Computed values

According to r2SCAN+rVV10, hexagonal Ni2Ge (dinickel germanide) [P6_3/mmc, #194] ((11-20) biaxial strain, ε = -1%) has a cell volume per atom of 11.3 Å3/atom.
At the GGA-PBEsol level, orthorhombic Zn6S5Se [C222, #21] shows an enthalpy of formation of -0.80 eV atom⁻¹.
According to GGA-PBEsol, tetragonal CsKS [P4_2/mmc, #131] has a wavenumber of the lowest-lying optical phonon at the Brillouin zone centre (negative if imaginary) of 47.27 cm^-1, a mean high-frequency relative permittivity of 3.454 and a n_avg (long-wavelength limit, mean over directions) of 1.858.
According to SCAN+rVV10, triclinic CuInGeTe3Se [P1, #1] (remark: doubtful: it includes the strain energy of another functional's geometry) has an enthalpy of formation of -0.21 eV atom⁻¹.
According to HSE06 hybrid DFT, In3GaP3As [Cm] (-2.4% biaxial strain in the (001) plane) has a maximum first-shell In–neighbour separation r_max of 2.595 Å and an out-of-plane strain ε⊥ for the (001) orientation of 2.020 %.
According to GW (G0W0 from r2SCAN), cubic TiIrCdAl [F-43m, #216] has a calculated band gap of 0.61 eV.
According to HISS, orthorhombic Li2GeSSe2 [Cmc2_1, #36] has a calculated minimum direct band gap of 3.445 eV.
At the HSE06 hybrid DFT level, orthorhombic BaSr2CaO4 [Cmmm, #65] ((001) biaxial strain, ε = -1.6%) shows a calculated band gap of 4.18 eV.